Simulation summary

| crystal | case | method | remark | result |
|---|---|---|---|---|
| baddeleyite (zirconium oxide) | pair made of substitutional N on the O site and substitutional N on the O site, charge +3, spin 1/2, on the O site with 3 Zr at a mean 2.09 Å and the O site with 3 Zr at a mean 2.09 Å, about C1 symmetry, nucleus: O with 4 Zr at 2.15 to 2.26 Å, 2.63 Å from the atom with the most spin | r2SCAN on HSE06 geometries | - | ¹⁷O quadrupole coupling constant -0.87 MHz; N↑ − N↓ in the atom's Voronoi cell 0.009 electrons |
| 4H-SiC(0001) with a monolayer of H (one on each outermost Si atom) | etch step (*C)3SiH + H2O2(g) → (*C)2SiH(OH) + *C(OH) (H2O2 breaking the Si-C back bond), 0.98 nm² cell | r2SCAN+rVV10 | not checked against measurements; on the hexagonally stacked one of this polytype's two terraces | reactant adsorption energy (negative if bound) -0.17 eV |
| amorphous SiO₂ with an OH coverage of 4.1 nm⁻² | etch step (*O)2Si(OH)2 + HF(g) + NH3(g) → (*O)2SiF(OH) + H2O(g) + NH3(g) (HF replacing OH, with NH3 as the proton's relay), at a site where one Si atom starts bonded to O at 1.60, O at 1.63, O at 1.64, O at 1.64 Å, 1.45 nm² cell | rev-vdW-DF2//r2SCAN+rVV10 | not checked against measurements; a proton is already shared or passed in the adsorbed state; one patch of a glass that a learned potential made; one site of one small amorphous model; the surface is metastable, as it has a lower form | combined adsorption energy of the two reactant molecules before reaction (negative = exothermic) -1.81 eV |
| protonolysis reaction MoO₂Cl₂(g) + HBr(g) → MoO₂BrCl(g) + HCl(g) | - | r2SCAN-D4//ωB97X-D3(BJ) | the same calculation in ωB97M-V missed its lab check on transition metals' reaction enthalpies | Δ_rH(298 K) -3.6 kJ mol⁻¹ |
| the aqueous cleavage of the Si-C bond of Si(OH)-CH2 at a corner of the cage Si4(CH2)6, whose other corners bear H (a cluster model of SiC) by water | 3 further explicit waters, in pure water, an alternative to the lowest path found, associative path | r2SCAN-D4/SMD//B3LYP-D4 | this method missed its lab check | Gibbs free energy of activation ΔG‡ at 25 °C for the greatest climb from the reactants or any previously reached minimum 198.3 kJ mol⁻¹ |
| fluorinated (111) face of bixbyite-structured In₂O₃ carrying 3.4 bridging fluorine atoms per square nanometer | C atom (in C5H7O2; bonded to O and 2 C; one of 2 alike) of reacted acetylacetone (enol) (split into C5H7O2 (on In) and H (on O)), coverage 0.56 per nm² | r2SCAN ΔSCF on r2SCAN+rVV10 geometries | its lab check passed, but had no case like this; other products may be lower | C 1s BE (vs. E_vac of the adsorbate-free surface, one-point calibration to experiment) 292.31 eV |
| Al₂SiO₅ film on the GaN(0001) substrate | N atom (bonded to 3 Ga at 1.85 to 1.86 Å; 0.0 Å from the defect's centre; 1.1 Å into the GaN from the interface at the N face (000-1) of GaN) at an N dangling bond (backed by three Ga) (charge -1; 1.1 Å into the GaN from the interface at the N face (000-1) of GaN) in a stack | r2SCAN ΔSCF on HSE06 geometries | atoms' shifts narrowly missed their lab check; one small model of the interface | shift in the nitrogen 1s core-electron binding energy from its mean inside the pristine GaN -1.65 eV |
| Si₀.₅Ge₀.₅(100)-2×1 with 1 ML of H (one on every dimer atom) | surface Si atom (bonded to H, Si and Ge, and to C of the adsorbate; 0.1 Å above the adsorbate-free surface's top heavy atom) beside reacted ZnMe2 (split into CH3Zn (on Ge) and CH3 (on Si)), coverage 0.82 per nm² | PBEsol ΔSCF on r2SCAN+rVV10 geometries | its lab check passed, but had no case like this; one random arrangement of the alloy; other products may be lower | Si 2p3/2 BE (vs. E_vac of the adsorbate-free surface, one-point calibration to experiment) 104.40 eV; Si 2p3/2 binding energy shift relative to the substrate peak 0.32 eV |